Relaxed structures from a DFT study of the reaction Ni(CO)4* → Ni(CO)3* + CO* on Ni/Si-terminated NiSi(111) precovered with 2.6 N(CH3)2 per nm²

They can include metastable forms and reference structures, such as a clean host or a free molecule. Learned potentials proposed many of the starting structures, and made any amorphous part.

A slab (C6H18N3Ni42Si48), relaxed in rev-vdW-DF2 with the first 51 atoms held:
117
Lattice="12.2077 0 0 -3.6401 9.4845 0 0 0 27.5" pbc="T T F"
Si 10.925 0.632 6
Si 5.643 3.794 6
Si 0.36 6.955 6
Ni 10.224 2.833 6.214
Ni 4.942 5.995 6.214
Ni -0.341 9.156 6.214
Si 5.426 0.475 6.349
Si 0.144 3.637 6.349
Si 7.069 6.798 6.349
Si 1.746 1.488 6.425
Si 8.671 4.65 6.425
Si 3.389 7.811 6.425
Ni 3.874 2.291 6.56
Ni -1.409 5.453 6.56
Ni 5.516 8.614 6.56
Si 8.455 1.331 6.774
Si 3.172 4.492 6.774
Si -2.11 7.654 6.774
Ni 6.365 2.25 7.511
Ni 1.083 5.412 7.511
Ni 8.008 8.573 7.511
Ni -0.119 1.743 7.78
Ni 6.806 4.905 7.78
Ni 1.523 8.066 7.78
Si 9.998 2.662 8.517
Si 4.716 5.824 8.517
Si -0.567 8.985 8.517
Ni 2.372 1.702 8.731
Ni 9.297 4.863 8.731
Ni 4.015 8.025 8.731
Si 6.102 0.357 8.942
Si 4.499 2.505 8.866
Si 0.82 3.518 8.942
Si -0.783 5.667 8.866
Si 7.745 6.68 8.942
Si 6.142 8.828 8.866
Ni 8.229 1.16 9.077
Ni 2.947 4.321 9.077
Ni -2.336 7.483 9.077
Si 0.603 0.2 9.291
Si 7.528 3.361 9.291
Si 2.246 6.522 9.291
Ni 10.721 1.119 10.028
Ni 5.438 4.28 10.028
Ni 0.156 7.441 10.028
Ni 4.236 0.612 10.296
Ni -1.046 3.773 10.296
Ni 5.879 6.934 10.296
Si 2.147 1.531 11.033
Si 9.072 4.692 11.033
Si 3.789 7.854 11.033
Ni 8.368 6.893 11.229
Ni 6.716 0.57 11.258
Ni 1.408 3.713 11.279
Si 8.854 1.355 11.381
Si 3.566 4.503 11.415
Si -0.122 5.554 11.439
Si -1.691 7.7 11.427
Si 6.792 8.703 11.442
Si 5.162 2.381 11.455
Ni -3.238 9.469 11.528
Ni 7.303 3.168 11.553
Ni 2.043 6.332 11.561
Si 6.609 5.387 11.789
Si 1.327 8.544 11.761
Si -0.342 2.195 11.852
Ni 4.504 6.307 12.524
Ni 9.726 3.114 12.614
Ni 3.282 2.606 12.837
Ni -0.826 9.422 12.754
Ni -1.988 5.847 12.859
Ni 4.935 8.975 12.902
Si 6.524 0.303 13.638
Ni 0.54 5.674 13.616
Si 8.192 6.61 13.599
Ni 7.394 8.825 13.599
Ni 5.72 2.541 13.656
Si 1.304 3.405 13.694
Si 0.861 0.256 13.821
Si 7.804 3.299 13.868
Si 2.643 6.386 13.942
Ni 1.198 8.163 13.921
Si 4.216 4.399 14.016
Ni 6.402 5.066 13.993
Si 9.426 1.233 14.097
Ni -0.591 1.97 14.128
Si -1.028 4.19 14.067
Si 5.832 7.255 14.238
Si -0.984 7.409 14.244
Si 4.182 0.973 14.311
N 10.141 1.546 15.754
N 3.968 1.077 16.039
H 9.402 3.534 15.953
H 8.825 7.118 15.973
N -1.291 7.414 15.973
H 7.212 9.056 16.047
H 1.871 0.859 16.095
H 6.043 1.094 16.429
H 0.764 7.708 16.389
C 10.51 0.432 16.638
C 9.693 2.675 16.578
C -2.516 7.031 16.643
C 2.685 1.332 16.665
H 2.462 2.418 16.733
C 5.093 1.336 16.927
C -0.162 7.399 16.895
H 9.734 5.986 17.016
H 5.135 2.4 17.234
H 8.819 2.389 17.192
H 10.509 2.994 17.248
H 9.648 0.122 17.258
H 11.331 0.745 17.306
H 0 6.382 17.311
H -2.701 7.688 17.515
H 2.674 0.916 17.689
H -0.342 8.088 17.741
H 5.007 0.716 17.838
